Computed values

| Crystal | System | Functional | Remark | Result |
|---|---|---|---|---|
| amorphous InGaZnO4 | O atom (neighbours Ga at 1.91 Å (which has 4 O), In at 2.21 Å (4 O), In at 2.33 Å (6 O), In at 2.42 Å (6 O); 1.95 Å from the defect) at an O vacancy (charge +2; the missing O was bonded to 3 In and 1 Zn; nearest metals In at 2.2 Å, Zn at 2.3 Å, In at 2.4 Å, In at 2.6 Å and Ga at 3.1 Å), 1 eV broadening, energy scale calibrated to ZnO's measured peak | r2SCAN with a full core hole | not checked against measurements; a learned potential made the glass | O K-edge absorption cross section at the 1st of 3 peaks 1.19 Mb; peak absorption cross section at the oxygen K edge (2nd peak out of 3) 0.47 Mb; σ_abs at the 3rd of 3 O K-edge peaks 0.41 Mb |
| amorphous indium gallium zinc oxide with an atomic ratio of In:Ga:Zn = 4:1:1 | O atom (neighbours Ga at 1.85 Å (which has 5 O), In at 2.07 Å (6 O), In at 2.17 Å (6 O)), defect-free, quenched sample 4, 1 eV broadening, energy scale calibrated to ZnO's measured peak | r2SCAN with half a core hole | not checked against measurements; a learned potential made the glass | O K-edge absorption cross section at the 1st of 3 peaks 1.02 Mb; peak absorption cross section at the oxygen K edge (2nd peak out of 3) 0.91 Mb; σ_abs at the 3rd of 3 O K-edge peaks 0.39 Mb |
| amorphous In2O3 | O atom (neighbours In at 2.11 Å (which has 5 O), In at 2.12 Å (6 O), In at 2.13 Å (6 O), In at 2.34 Å (6 O)), defect-free, quenched sample 3, 1 eV broadening, energy scale calibrated to ZnO's measured peak | LAK with a full core hole on r2SCAN geometries | not checked against measurements; a learned potential made the glass | O K-edge absorption cross section at the 1st of 4 peaks 1.18 Mb; peak absorption cross section at the oxygen K edge (2nd peak out of 4) 0.77 Mb; σ_abs at the 3rd of 4 O K-edge peaks 0.80 Mb; cross section at the 4th of 4 maxima in the O K-edge XANES 0.29 Mb |
| amorphous indium gallium zinc oxide with an atomic ratio of In:Ga:Zn = 1:1:4 | O atom (neighbours Zn at 2.01 Å (which has 4 O), In at 2.15 Å (5 O), In at 2.16 Å (6 O), Zn at 2.18 Å (5 O)), defect-free, quenched sample 2, 1 eV broadening, energy scale calibrated to ZnO's measured peak | LAK with a full core hole on r2SCAN geometries | not checked against measurements; a learned potential made the glass | O K-edge absorption cross section at the 1st of 4 peaks 0.83 Mb; peak absorption cross section at the oxygen K edge (2nd peak out of 4) 0.73 Mb; σ_abs at the 3rd of 4 O K-edge peaks 0.60 Mb; cross section at the 4th of 4 maxima in the O K-edge XANES 0.38 Mb |
| amorphous indium gallium zinc oxide with an atomic ratio of In:Ga:Zn = 1:1:2 | O atom (neighbours Ga at 1.83 Å (which has 4 O), Ga at 1.84 Å (4 O), In at 2.21 Å (6 O)), defect-free, quenched sample 1, 1 eV broadening, energy scale calibrated to ZnO's measured peak | LAK with a full core hole on r2SCAN geometries | not checked against measurements; a learned potential made the glass | O K-edge absorption cross section at the 1st of 2 peaks 1.24 Mb; peak absorption cross section at the oxygen K edge (2nd peak out of 2) 0.61 Mb |
| amorphous In-Ga-Zn oxide (In:Ga:Zn = 4:2:3) | O atom (neighbours Ga at 1.83 Å (which has 4 O), In at 2.19 Å (6 O), In at 2.24 Å (6 O), Zn at 2.33 Å (5 O)), defect-free, quenched sample 3, 1 eV broadening, energy scale calibrated to ZnO's measured peak | r2SCAN with a full core hole | not checked against measurements; a learned potential made the glass | O K-edge absorption cross section at the 1st of 2 peaks 1.22 Mb; peak absorption cross section at the oxygen K edge (2nd peak out of 2) 0.87 Mb |
| amorphous indium gallium zinc oxide with an atomic ratio of In:Ga:Zn = 1:3:6 | O atom (neighbours Zn at 1.91 Å (which has 4 O), Zn at 1.98 Å (4 O), Zn at 1.99 Å (4 O), Zn at 2.08 Å (5 O)), defect-free, quenched sample 1, 1 eV broadening, energy scale calibrated to ZnO's measured peak | r2SCAN with a full core hole | not checked against measurements; a learned potential made the glass | cross-section at the top of the only O K-edge NEXAFS peak 1.04 Mb |
| amorphous indium gallium zinc oxide with an atomic ratio of In:Ga:Zn = 2:1:1 | O atom (neighbours In at 2.07 Å (which has 6 O), In at 2.09 Å (6 O), In at 2.11 Å (6 O)), defect-free, quenched sample 3, 1 eV broadening, energy scale calibrated to ZnO's measured peak | r2SCAN with half a core hole | not checked against measurements; a learned potential made the glass | O K-edge absorption cross section at the 1st of 2 peaks 0.96 Mb; peak absorption cross section at the oxygen K edge (2nd peak out of 2) 1.03 Mb |
| amorphous indium gallium zinc oxide with an atomic ratio of In:Ga:Zn = 10:1:1 | O atom (neighbours Ga at 1.92 Å (which has 5 O), In at 2.12 Å (5 O), In at 2.22 Å (5 O), In at 2.43 Å (6 O)), defect-free, quenched sample 2, 1 eV broadening, energy scale calibrated to ZnO's measured peak | r2SCAN with half a core hole | not checked against measurements; a learned potential made the glass | O K-edge absorption cross section at the 1st of 2 peaks 1.05 Mb; peak absorption cross section at the oxygen K edge (2nd peak out of 2) 1.01 Mb |
| amorphous indium gallium zinc oxide with an atomic ratio of In:Ga:Zn = 3:1:1 | O atom (neighbours Ga at 1.88 Å (which has 4 O), Zn at 2.04 Å (3 O), In at 2.12 Å (5 O), Zn at 2.15 Å (5 O); 2.56 Å from the defect) at an O vacancy (charge 0; the missing O was bonded to 2 In and 2 Zn; nearest metals In at 1.8 Å, Zn at 2.0 Å, Zn at 2.1 Å, In at 2.4 Å and Zn at 3.2 Å), 1 eV broadening, energy scale calibrated to ZnO's measured peak | LAK with a full core hole on r2SCAN geometries | not checked against measurements; a learned potential made the glass | O K-edge absorption cross section at the 1st of 2 peaks 1.20 Mb; peak absorption cross section at the oxygen K edge (2nd peak out of 2) 0.87 Mb |
| non-crystalline In-Ga oxide of metal composition In:Ga = 3:1 | O atom (neighbours In at 2.13 Å (which has 6 O), In at 2.16 Å (6 O), In at 2.16 Å (6 O), In at 2.18 Å (6 O)), defect-free, quenched sample 1, 1 eV broadening, energy scale calibrated to ZnO's measured peak | LAK with a full core hole on r2SCAN geometries | not checked against measurements; a learned potential made the glass | O K-edge absorption cross section at the 1st of 2 peaks 1.23 Mb; peak absorption cross section at the oxygen K edge (2nd peak out of 2) 0.94 Mb |
| non-crystalline In-Zn oxide of metal composition In:Zn = 1:3 | O atom (neighbours Zn at 1.93 Å (which has 4 O), Zn at 1.94 Å (4 O), Zn at 1.97 Å (4 O), Zn at 1.97 Å (4 O); 2.82 Å from the defect) at an O vacancy (charge 0; the missing O was bonded to 1 In and 3 Zn; nearest metals Zn at 1.7 Å, In at 1.9 Å, Zn at 2.1 Å, Zn at 2.4 Å and Zn at 3.2 Å), 1 eV broadening, energy scale calibrated to ZnO's measured peak | LAK with a full core hole on r2SCAN geometries | not checked against measurements; a learned potential made the glass; it may ionize in a larger cell | O K-edge absorption cross section at the 1st of 3 peaks 1.10 Mb; peak absorption cross section at the oxygen K edge (2nd peak out of 3) 0.91 Mb; σ_abs at the 3rd of 3 O K-edge peaks 0.48 Mb |
| amorphous indium gallium zinc oxide with an atomic ratio of In:Ga:Zn = 5:1:6 | O atom (neighbours Zn at 1.97 Å (which has 5 O), In at 2.04 Å (6 O), In at 2.15 Å (5 O), Zn at 2.41 Å (5 O)), defect-free, quenched sample 4, 1 eV broadening, energy scale calibrated to ZnO's measured peak | r2SCAN with a full core hole | not checked against measurements; a learned potential made the glass | O K-edge absorption cross section at the 1st of 4 peaks 0.84 Mb; peak absorption cross section at the oxygen K edge (2nd peak out of 4) 0.76 Mb; σ_abs at the 3rd of 4 O K-edge peaks 0.69 Mb; cross section at the 4th of 4 maxima in the O K-edge XANES 0.43 Mb |
| amorphous Ga2O3 | O atom (neighbours Ga at 1.83 Å (which has 4 O), Ga at 1.90 Å (5 O), Ga at 1.99 Å (5 O)), defect-free, quenched sample 2, 1 eV broadening, energy scale calibrated to ZnO's measured peak | LAK with a full core hole on r2SCAN geometries | not checked against measurements; a learned potential made the glass | O K-edge absorption cross section at the 1st of 2 peaks 0.99 Mb; peak absorption cross section at the oxygen K edge (2nd peak out of 2) 1.23 Mb |
| non-crystalline In-Ga oxide of metal composition In:Ga = 1:1 | O atom (neighbours In at 2.17 Å (which has 5 O), In at 2.17 Å (5 O), In at 2.19 Å (6 O), In at 2.31 Å (6 O)), defect-free, quenched sample 4, 1 eV broadening, energy scale calibrated to ZnO's measured peak | LAK with a full core hole on r2SCAN geometries | not checked against measurements; a learned potential made the glass | O K-edge absorption cross section at the 1st of 2 peaks 1.12 Mb; peak absorption cross section at the oxygen K edge (2nd peak out of 2) 0.89 Mb |
| amorphous In-Ga-Zn oxide (In:Ga:Zn = 5:1:3) | O atom (neighbours Zn at 2.02 Å (which has 4 O), Zn at 2.06 Å (4 O), In at 2.20 Å (6 O)), defect-free, quenched sample 3, 1 eV broadening, energy scale calibrated to ZnO's measured peak | LAK with a full core hole on r2SCAN geometries | not checked against measurements; a learned potential made the glass | O K-edge absorption cross section at the 1st of 3 peaks 0.93 Mb; peak absorption cross section at the oxygen K edge (2nd peak out of 3) 0.66 Mb; σ_abs at the 3rd of 3 O K-edge peaks 0.50 Mb |
| amorphous indium gallium zinc oxide with an atomic ratio of In:Ga:Zn = 3:1:2 | O atom (neighbours Zn at 1.92 Å (which has 4 O), Zn at 1.97 Å (4 O), Zn at 2.06 Å (5 O), In at 2.14 Å (5 O)), defect-free, quenched sample 3, 1 eV broadening, energy scale calibrated to ZnO's measured peak | LAK with a full core hole on r2SCAN geometries | not checked against measurements; a learned potential made the glass | O K-edge absorption cross section at the 1st of 2 peaks 0.98 Mb; peak absorption cross section at the oxygen K edge (2nd peak out of 2) 0.55 Mb |
| amorphous indium gallium zinc oxide with an atomic ratio of In:Ga:Zn = 1:3:2 | O atom (neighbours Ga at 1.84 Å (which has 4 O), Ga at 1.86 Å (4 O), In at 2.16 Å (6 O)), defect-free, quenched sample 4, 1 eV broadening, energy scale calibrated to ZnO's measured peak | r2SCAN with a full core hole | not checked against measurements; a learned potential made the glass | O K-edge absorption cross section at the 1st of 4 peaks 1.10 Mb; peak absorption cross section at the oxygen K edge (2nd peak out of 4) 1.12 Mb; σ_abs at the 3rd of 4 O K-edge peaks 0.55 Mb; cross section at the 4th of 4 maxima in the O K-edge XANES 0.46 Mb |
| amorphous indium gallium zinc oxide with an atomic ratio of In:Ga:Zn = 1:2:1 | O atom (neighbours Ga at 1.91 Å (which has 5 O), Ga at 1.94 Å (4 O), Zn at 2.04 Å (4 O), In at 2.14 Å (6 O)), defect-free, quenched sample 4, 1 eV broadening, energy scale calibrated to ZnO's measured peak | r2SCAN with a full core hole | not checked against measurements; a learned potential made the glass | O K-edge absorption cross section at the 1st of 3 peaks 1.27 Mb; peak absorption cross section at the oxygen K edge (2nd peak out of 3) 0.44 Mb; σ_abs at the 3rd of 3 O K-edge peaks 0.42 Mb |
| amorphous indium gallium zinc oxide with an atomic ratio of In:Ga:Zn = 2:2:1 | O atom (neighbours In at 2.11 Å (which has 6 O), In at 2.16 Å (6 O), In at 2.27 Å (6 O), In at 2.39 Å (6 O)), defect-free, quenched sample 3, 1 eV broadening, energy scale calibrated to ZnO's measured peak | r2SCAN with a full core hole | not checked against measurements; a learned potential made the glass | O K-edge absorption cross section at the 1st of 3 peaks 1.13 Mb; peak absorption cross section at the oxygen K edge (2nd peak out of 3) 0.85 Mb; σ_abs at the 3rd of 3 O K-edge peaks 0.36 Mb |
| non-crystalline In-Zn oxide of metal composition In:Zn = 1:1 | O atom (neighbours In at 2.09 Å (which has 5 O), In at 2.19 Å (6 O), In at 2.28 Å (6 O), In at 2.34 Å (5 O); 2.37 Å from the defect) at an O vacancy (charge +2; the missing O was bonded to 3 In and 1 Zn; nearest metals Zn at 2.1 Å, In at 2.2 Å, In at 2.5 Å, In at 2.7 Å and Zn at 3.4 Å), 1 eV broadening, energy scale calibrated to ZnO's measured peak | r2SCAN with half a core hole | not checked against measurements; a learned potential made the glass | O K-edge absorption cross section at the 1st of 3 peaks 1.22 Mb; peak absorption cross section at the oxygen K edge (2nd peak out of 3) 0.86 Mb; σ_abs at the 3rd of 3 O K-edge peaks 0.46 Mb |
| amorphous indium gallium zinc oxide with an atomic ratio of In:Ga:Zn = 2:1:2 | O atom (neighbours Zn at 1.90 Å (which has 4 O), Zn at 2.05 Å (4 O), In at 2.14 Å (6 O); 2.98 Å from the defect) at an O vacancy (charge +2; the missing O was bonded to 1 In, 1 Ga and 1 Zn; nearest metals Zn at 2.3 Å, Ga at 2.7 Å, In at 3.0 Å, In at 3.1 Å and Ga at 3.4 Å), 1 eV broadening, energy scale calibrated to ZnO's measured peak | r2SCAN with a full core hole | not checked against measurements; a learned potential made the glass | O K-edge absorption cross section at the 1st of 4 peaks 0.95 Mb; peak absorption cross section at the oxygen K edge (2nd peak out of 4) 0.89 Mb; σ_abs at the 3rd of 4 O K-edge peaks 0.79 Mb; cross section at the 4th of 4 maxima in the O K-edge XANES 0.40 Mb |